Calculated properties

Compound & Symmetry & System & Functional & Remark & Result \\
\hline
Si & Fd-3m & interstitial Ar at the 30° Shockley partial, Burgers vector 1/6⟨112⟩, line along ⟨110⟩, glide plane (111), core structure: glide set, with its core atoms paired along the line, one defect per 15.4 Å of line & r²SCAN & this method missed its lab check & binding energy to the dislocation (positive if they attract, Fermi level 0.14 eV above the valence band) 4.12 eV; binding energy to the dislocation (positive if they attract, Fermi level 0.73 eV above the valence band) 4.19 eV \\
(V_N + 2H) defect near the interface of Si3N4 on the polar surfaces of Al0.25Ga0.75N & - & site in Al0.25Ga0.75N, distance to interface 1 = 1.4 Å, Al0.25Ga0.75N(0001) metal face next to Si3N4 & HSE & one site in one model; the passivant doesn't stay bonded at the defect; its depth differs with its charge; this method missed its lab check & transition level above valence band of Al0.25Ga0.75N (+3/+1) 2.19 eV \\
2H-WSe2 (P63/mmc) with Cl on 1.56% of the Se sites (5.0×10²⁰ cm⁻³) & - & bulk layered crystal, periodic array of neutral dopants, at the undoped r2SCAN+rVV10 lattice, no spin-orbit coupling & LAK on r2SCAN+rVV10 geometries & not checked against measurements & share of the conduction band edge on Cl 1.9 %; spin splitting of the conduction band edge (minority minus majority) 0.029 eV \\
hexagonal TaSi2 (tantalum disilicide) & #180 & C40-type structure, fully relaxed shear deformation in the (0001)[01-10] system & r²SCAN & not checked against measurements & engineering shear strain at the peak stress 19.2 % \\
amorphous SiO2 with 4.1 F per nm² & - & etch step (*O)SiF3 + CHF3(g) → *OCHF2 + SiF4(g) (CHF3 breaking the last Si-O back bond; once the site has reacted with 2 HF), at the Si that starts bonded to F at 1.56, F at 1.57, F at 1.57 and O at 1.60 Å, whose 1.60 Å bond breaks, 1.45 nm² cell & HSE06-D3(BJ)//r2SCAN+rVV10 with a CCSD(T) cluster correction & r2SCAN+rVV10 missed its lab check on barriers; a lower path may exist; one patch of a glass that a learned potential made; one site of one small amorphous model; the surface is metastable, as it has a lower form & activation barrier (from the adsorbed state) 3.37 eV; transition-state energy (relative to the separated reactants) 3.12 eV; reverse barrier (from the adsorbed products) 3.29 eV; overall barrier (largest rise from any state to a later one, desorption included) 3.37 eV \\
monoclinic HfO2 & P21/c & W on Hf's site next to a vacancy of O, on the O site with 4 Hf neighbours at a mean 2.20 Å, net spin 2 μB at charge 0 and 3 μB at charge -1, in a metastable form at charge -1 & HSE & the host also self-traps holes; such values missed their lab check & emission width at 0 K (hole capture at charge -1) 0.46 eV \\
bare Ta(110) & - & surface Ta atom (bonded to 2 H and 10 Ta, and to Si of the adsorbate; 0.1 Å above the adsorbate-free surface's top heavy atom) beside reacted SiH4 (split into SiH (on Ta) and 3 × H (on Ta)), coverage 0.81 per nm² & r2SCAN on r2SCAN+rVV10 geometries & other products may be lower & Bader charge of Ta (ground state) 0.42 e; Bader charge of Ta (with the core hole, counting its charge) -0.27 e \\
wurtzite GaN & P63mc & In on Ga's site next to Li on Ga's site, charge 0, spin 1, about C1 symmetry, nucleus: Ga with 4 N at 1.91 to 1.96 Å, 1.96 Å from the atom with the most spin & PBEsol on HSE06 geometries & the isotropic part lacks core polarization & isotropic ⁶⁹Ga hyperfine coupling a -33.9 MHz; axial ⁶⁹Ga hyperfine coupling b (A∥ = a + 2b) 1.43 MHz \\
YAG (YAG) & #230 & Sc_Y & r2SCAN with HSE06 band edges & less sure for a partly filled d or f shell; the carriers may be the host's own; a charge may not be stable; the host's gap may be too narrow & transition level above valence band (0/-1) 5.95 eV; transition level below conduction band (0/-1) 0.31 eV \\
the reactant complex of the gas-phase protolysis Pt(acac)2 + H2O2 → Pt(acac)(OOH) + Hacac & - & singlet; Hacac: acetylacetone (enol), acac: acetylacetonate & r2SCAN-D4//ωB97X-D3(BJ) & not checked against measurements & enthalpy at 298 K relative to the separated reactants -34.5 kJ/mol \\
ZnF2(110) + 1 ZnF2 unit & - & reaction Zn(HCOO)2* → Zn(HCOO)2(g) at the added Zn atom (originally bonded to 5 F), in-plane supercell area: 1.65 nm2 & HSE06-D3(BJ)//r2SCAN+rVV10 & not checked against measurements & desorption energy of the etch product 2.75 eV \\
Pca2₁ Hf0.5Zr0.5O2 with 12.5% Sc on cation sites, compensated by vacancies on 3.12% of O sites & - & epitaxial constraint: polar phase (111), biaxial strain +2%, orientation of lowest energy for this phase, 1 SQS, Hf14Zr14Sc4O62 & GGA-PBEsol & not checked against measurements; the polar phase is strongly distorted; the best-oriented polar phase is strongly distorted & energy relative to the polar Pca21 film 0.0 meV per formula unit \\